Computed values

[PBE+D3] ordered Sn0.5Ge0.5O2 (#88) (remark: doubtful: it includes the strain energy of another functional's geometry): E_f = -1.49 eV per atom
[PET-OMat-S (machine-learned potential)] TiTaSi2 (#166): E_f = -0.28 eV per atom
[DFT-r2SCAN] MgAlPO5 (P21/c): E_f = -2.95 eV per atom [experimental value: MgAlPO5 (phase not stated): formation enthalpy -2394 kJ/mol, or -3.102 eV/atom]
[PET-OMat-S (machine-learned potential)] CoI2 (#164) (remark: doubtful: it includes the strain energy of another functional's geometry): E_f = -0.14 eV per atom [experimental value: formation enthalpy -88.7 kJ/mol, or -0.306 eV/atom (298 K)]
[MACE-MPA-0 (machine-learned potential)] Fe3Co2Pd (#65) (remark: doubtful: it relaxed to a cell whose proportions differ from the given one's by over 8%): E_f = 0.01 eV per atom
[revPBE+D3] Be2CdZnTe3Se (#8): E_f = -0.32 eV per atom
[DFT (LDA)] Cu3TaSe2S2 (#35) (remark: doubtful: it includes the strain energy of another functional's geometry): E_f = -0.54 eV per atom
[PET-OMat-S (machine-learned potential)] NiSe (#129) (remark: doubtful: it includes the strain energy of another functional's geometry): E_f = -0.22 eV per atom [experimental value: NiSe (phase not stated): formation enthalpy -14.1 kcal/mol (298 K)]
[DFT (LDA)] corundum-type In2O3 (remark: doubtful: it includes the strain energy of another functional's geometry): E_f = -1.90 eV per atom [experimental value: formation enthalpy -925.92 kJ/mol (α, 298 K)]
[DFT (LDA)] MnFeSSe (#25) (remark: doubtful: it includes the strain energy of another functional's geometry): E_f = -0.45 eV per atom
[PW91] Pd3PtAl3Ge (#146) (remark: doubtful: it includes the strain energy of another functional's geometry): E_f = -0.78 eV per atom
[MACE-MPA-0 (machine-learned potential)] Ge2NCl (#31) (remark: doubtful: it includes the strain energy of another functional's geometry): E_f = -0.16 eV per atom
[vdW-DF-cx] ordered Sc0.5Al0.5N (#12) (remark: doubtful: it includes the strain energy of another functional's geometry): E_f = -1.67 eV per atom
[DFT-PBEsol] TiNbCu2 (#99): E_f = -0.02 eV per atom
[DFT-PBE] NaAg3Ta2Sb2O12 (#146): E_f = -1.62 eV per atom
[DFT-PBEsol] InVO4 (Cmcm) (remark: doubtful: it includes the strain energy of another functional's geometry): E_f = -2.05 eV per atom
[DFT-PBE] TiMoAl6 (#12): E_f = -0.36 eV per atom
[WC] TaV2NbO10 (#38): E_f = -2.54 eV per atom
[DFT-PBE] β-AgMgSb: E_f = -0.14 eV per atom
[MACE-MPA-0 (machine-learned potential)] TaVNbTe6 (#8): E_f = -0.42 eV per atom
[PET-OMAD-S+D3(BJ) (machine-learned potential)] 3R-WS2, 2D form, 1 layer: E_f = -0.86 eV per atom
[PET-OMat-S (machine-learned potential)] CoAuAl3 (#156): E_f = -0.46 eV per atom
[MACE-MPA-0+D3(BJ) (machine-learned potential)] ordered InSe0.5S0.5 (#8), 2D form, 1 layer: E_f = -0.49 eV per atom
[DFT (LDA)] TaNb7C2N2 (Pm) (remark: doubtful: it includes the strain energy of another functional's geometry): E_f = -0.90 eV per atom